The ligand transfer F* + Si(CH3)3(NMe2) → NMe2* + SiF(CH3)3, which hands NMe2 to a top Ga atom (originally bonded to 3 F and 2 O) on fluorinated (010)-oriented beta-phase Ga₂O₃, fluorine areal density 11.6×10¹⁴ cm⁻² (1.37 nm^2 surface supercell) was studied in r2SCAN+rVV10 (remark: the surface is metastable, as it has a lower form), where its zero-point vibrational energy correction to the barrier from the adsorbed state equals -0.01 eV, its ZPE(TS) − ZPE(separated reactants) equals -0.01 eV, its zero-point vibrational energy correction to the adsorption energy before reaction equals 0.01 eV and its zero-point vibrational energy correction to the overall reaction energy, separated reactants to separated products equals 0.01 eV.
A substitutional Y impurity at the Zr site next to an O vacancy defect (YZr–VO) in HfZrO₄ (hafnium zirconate) (#7) (spin-1/2 center of approximate C1 symmetry in the +2 charge state, on the O site bonded to 1 Hf and 2 Zr (mean bond length 2.11 Å), polar o-phase, Hf and Zr ordered on alternate (001) planes) was studied in DD-PBE0 on HSE06 geometries, where its total hafnium spin population equals -0.02 electrons, its total oxygen spin population equals 1.03 electrons, its total yttrium spin population equals 0.00 electrons and its total zirconium spin population equals -0.01 electrons.
ZrO₂ in the tetragonal P42/nmc structure with Y replacing 6.25% of the cations and H replacing 3.12% of the anions (unstressed, disorder represented by a single Zr₃₀Y₂O₆₂H₂ quasirandom cell) was studied in PBEsol (remark: not checked against measurements), where its shortest axis of the pseudocubic unit cell equals 5.080 angstrom, its intermediate pseudocubic lattice parameter equals 5.085 angstrom and its longest cell edge in the pseudocubic setting equals 5.174 angstrom.
Dissolved Fe in TiSi (Pnma) (rich limits set by the pure elements or spontaneous vacancies, ignoring other compounds) was studied in r2SCAN (remark: this method missed its lab check), where its Q (V_Ti mechanism, equilibrium, Ti-rich, from the most stable site) equals 8.50 eV and its Q (V_Ti mechanism, equilibrium, Si-rich, from the most stable site) equals 4.69 eV.
Within rev-vdW-DF2//r2SCAN+rVV10, the reaction Pb* + F* + HI(g) → PbI* + HF(g) at a top Pb atom (originally bonded to 7 F) on β-PbF2(111) (1.35 nm² cell) (remark: not checked against measurements; may include a rearrangement of the surface) is found to have a reaction energy of ligand uptake of -0.17 eV.
Within RPBE ΔSCF on r2SCAN+rVV10 geometries, a Cl atom (in Cl3Ta; bonded to Ta; accepting an H bond from N; Cl-Ta 2.51 Å) of the adsorbed product of the step N-TaCl4* + H → N-TaCl3* + HCl (earlier: TaCl5 binds at N-H and loses Cl as HCl) on θ-TaN(0001), with a full layer of NH in the places of the next N (coverage 1.12 per nm²) (remark: not checked against measurements; an idealized termination; the program warned about the relaxation's electronic state; the slab is probably too thin, so it may be 0.4 eV off; the product may have lower forms) is found to have a ΔE_B(Cl 2p3/2) + Φ(adsorbate-free surface), relative to the average over 5 Cl bonded to Ta in gaseous TaCl₅ of -5.63 eV.
An N atom (in C11H24HfN3; bonded to 2 C and Hf; N-C 1.45 Å, N-Hf 2.12 Å) of reacted HfCp(NMe2)3 (turned into C11H24HfN3 (with H from the slab, on O)) on β-Si₃N₄ (0001) with surface densities of 6.0 nm⁻² for OH and 6.0 nm⁻² for NH (surface concentration Γ = 0.67 nm⁻²) was studied in PBEsol ΔSCF on r2SCAN+rVV10 geometries (remark: its lab check passed, but had no case like this; the surface is metastable, as it has a lower form; other products may be lower), where its binding energy E_b of the nitrogen 1s level with respect to the vacuum level of the surface without adsorbates (calibrated to one measured line) equals 402.69 eV and its binding energy offset of the nitrogen 1s photoemission peak from the substrate's own peak equals -0.23 eV.
A substitutional Si impurity at the In site next to a substitutional Zn impurity at the In site (SiIn–ZnIn) in bixbyite diindium trioxide (charge state 0, at the In site coordinated by 6 O at 2.13–2.23 Å) was studied in r2SCAN, where its Bader charge on a single In atom at 4.6 Å from the defect centre equals 1.94 e and its Bader charge on a single In atom at 5.7 Å from the defect centre equals 1.93 e.
adsorbed SiH₂Cl₂ on a bare monoclinic WO₃ (001) surface (coverage 0.92 per nm², reacted: split into SiHCl2 (on O) and OH (with O from the surface, unbound), 1 Si-H bond opened) was studied in rev-vdW-DF2//r2SCAN+rVV10 (remark: not checked against measurements; other products may be lower), where its reactive adsorption energy from the gas (negative if exothermic) equals -1.78 eV.
Within r2SCAN-D4//ωB97X-D3(BJ), the gas-phase abstraction Rh(Me-amd)(CO)2 + NH2 → Rh(CH3NC(CH3)NCH2)(CO)2 + NH3 (Me-amd: N,N'-dimethylacetamidinate) (remark: the same calculation in ωB97M-V missed its lab check on transition metals' reaction enthalpies) is found to have an enthalpy of reaction at 298 K of -91.1 kJ mol⁻¹.
The recoil ejection of GeCl from the surface of Cl-terminated Si₀.₅Ge₀.₅(100)-(2×1) (one Cl per dimer atom) (kick 50° from the outward normal at a random open azimuth to the group GeCl as a whole, which has 2 Ge-Ge and 1 Ge-Si bonds to the surface and whose Ge lies 2.05 Å below the highest atom, 1.22 nm² cell at 0 K, one trajectory after a recoil of 8.153 eV) was studied in r2SCAN molecular dynamics, where its displacement of the most displaced slab atom as the departing GeCl clears the surface equals 1.12 angstrom.
Within ωB97M-V//ωB97X-D3(BJ), gaseous Sc(NH2)(OEt) (name: amido(ethoxo)scandium) (remark: not checked against measurements) is found to have an adiabatic ionization energy (AIE) of 5.62 eV.
Hf on Al's site next to Sr on La's site in rhombohedral LaAlO3 (R-3c) (in its lowest form at each charge) was studied in HSEsol (remark: not checked against measurements), where its charge-state transition level (+/0) referenced to the VBM equals 0.06 eV.
Within r2SCAN, a substitutional Cl impurity at the P site (ClP) in GaP (gallium monophosphide) (charge 0, atom: Cl with 4 Ga at 2.37 to 2.90 Å, part of the defect) is found to have a ground-state Bader charge of Cl of -0.65 e.
Within rev-vdW-DF2, Al(CH₃)₂ on the Al/Sc-terminated (111) surface of Al₃Sc at an initial CH₃ coverage of 8.6 nm⁻² (cell cross-section 1.16 nm^2) (remark: this method missed its lab check on clean surfaces) is found to have a formation energy, ΔE_form, using solid Al, CH₄ gas and H₂ gas as references of 1.53 eV and a change in adsorbate binding energy from the clean surface (positive = weakened, negative = strengthened) of 1.24 eV.
Within PBEsol on r2SCAN+rVV10 geometries, perovskite SrHfO₃ with 1 Zn and 2 Nb both substituting for Hf per 8 formula units (zero-stress geometry in P1̄, lowest-energy atomic arrangement found, axes chosen so that a_pc ≤ b_pc ≤ c_pc) (remark: not checked against measurements) is found to have an average BEC of O along a of -2.77 e, an average Born effective charge of O along the b axis of -2.74 e and a mean oxygen Born dynamical charge along c of -2.75 e.